Calculated properties

MS-PBEl predicts that tetragonal Nb₂HfN [P4/nmm] has a density of states within about 0.4 eV of the Fermi level of 0.809 states/eV per atom.

PET-OMat-S (machine-learned potential) gives tetragonal Co₈Fe₂WNb [P4̄m2] (SL with (m, n) = (1, 1)) a bulk modulus of 171 GPa.

PET-OMat-S (machine-learned potential) predicts that ScInTeSe [Pm] (1 + 1 superlattice) has a volume of 28.7 Å³/atom.

SCAN predicts that trigonal PbSrH₂O₂ClBr [P3m1] (SL with (m, n) = (1, 1)) has a mean electron effective mass of 0.51 m_e.

HSE06 gives tetragonal ZnMgC [P4/mmm] (SL with (m, n) = (2, 2)) an onset of strong absorption (10 per μm) of 2.868 eV, a reflectance at 589 nm of 26.77 %, a refractive index at 589 nm of 3.131, an extinction coefficient at 589 nm of 0.194, a refractive index at 193 nm of 2.747 and an extinction coefficient at 193 nm of 2.064.

HSEsol predicts that orthorhombic GaAg₂ [Cmcm] has a density of states within about 0.4 eV of the Fermi level of 0.237 states/eV per atom.

HLE17 gives tetragonal PtIrRh₆ [P4/nmm] (SL with (m, n) = (2, 2)) a density of states within about 0.4 eV of the Fermi level of 1.603 states/eV per atom.

r2SCAN gives Ti6TaNb [P21/m] (2 + 2 superlattice) a calculated band gap of 0.00 eV.

r2SCAN gives hexagonal Zn₂Cs₂AsP [P6̄m2] (SL with (m, n) = (1, 1)) a transverse speed of sound in a polycrystal of 2.293 km/s and an elastic Debye temperature of 244.6 K.

EAM (force field) predicts that orthorhombic Fe₃W [Cmcm] has an elastic Debye temperature of 411.6 K.

PET-OMat-S (machine-learned potential) gives monoclinic Zn₂C₃ [C2/m] (remark: doubtful) a formation energy of 0.55 eV/atom.

HSE06 predicts that orthorhombic SnGeSi₆ [P222₁] (SL with (m, n) = (2, 2)) has a mean distance from Sn to its 4 nearest neighbours of 2.550 Å.